Calculated properties

Ag8GeS6 [Pna21]
functional: r²SCAN
energy offset between the first and second valence bands: 0.00 eV

rhombohedral Cs3Rb4KF8 [R-3m]
functional: r²SCAN
energy offset between the first and second valence bands: 0.00 eV

tetragonal Ba2H2BrCl [P4mm]
functional: r²SCAN
energy offset between the first and second valence bands: 0.38 eV

Mg3InGaO6 [R3m]
functional: r²SCAN
energy offset between the first and second valence bands: 0.00 eV

monoclinic SrBiO3 [C2/m]
functional: r²SCAN
energy offset between the first and second valence bands: 1.52 eV

AgSn2BrCl4 [C2/m]
functional: r²SCAN+rVV10
energy offset between the first and second valence bands: 0.30 eV

monoclinic K2Na4Ge2O7 [P21]
functional: r²SCAN
energy offset between the first and second valence bands: 0.00 eV

tetragonal Ac2NHTe [I-4m2]
functional: r²SCAN
energy offset between the first and second valence bands: 0.59 eV

monoclinic RbCu2ICl2 [P21/m]
functional: r²SCAN+rVV10
energy offset between the first and second valence bands: 0.04 eV

NbRhSn half-Heusler
functional: r²SCAN
energy offset between the first and second valence bands: 1.28 eV

C17H18O [P-1]
functional: r²SCAN+rVV10
energy offset between the first and second valence bands: 0.02 eV

orthorhombic RbAgTe [Pmma]
functional: r²SCAN+rVV10
energy offset between the first and second valence bands: 0.45 eV

orthorhombic Rb2Se3 [Cmc21]
functional: r²SCAN+rVV10
energy offset between the first and second valence bands: 0.09 eV

orthorhombic CsRb2AgS2 [Pnnm]
functional: r²SCAN+rVV10
energy offset between the first and second valence bands: 0.00 eV

CaB12C2 [Imma]
functional: r²SCAN
energy offset between the first and second valence bands: 0.14 eV

monoclinic Sr3Tm2UP6 [C2/m]
functional: r²SCAN+rVV10
energy offset between the first and second valence bands: 0.00 eV

SeF [P1]
functional: r²SCAN+rVV10
energy offset between the first and second valence bands: 0.51 eV

rhombohedral C12H24N3O12Tb [R3]
functional: r²SCAN+rVV10
energy offset between the first and second valence bands: 0.00 eV

Zn3V2TeO10 [P21/c]
functional: r²SCAN
energy offset between the first and second valence bands: 0.00 eV

K2ThRe2N6 [C2/m]
functional: r²SCAN
energy offset between the first and second valence bands: 0.13 eV

triclinic C12H12O7 [P-1]
functional: r²SCAN+rVV10
energy offset between the first and second valence bands: 0.07 eV

orthorhombic Cs3AsO4 [Pnma]
functional: r²SCAN
energy offset between the first and second valence bands: 0.00 eV

monoclinic C14H16N2S2 [P21/c]
functional: r²SCAN+rVV10
energy offset between the first and second valence bands: 0.00 eV

Ca2MgAsP [Cmc21]
functional: r²SCAN
energy offset between the first and second valence bands: 0.00 eV